Task: estimate the HSEsol result for Cr4C3O [Cmmm].
Answer: maximum site-projected spin moment 2.658 μ_B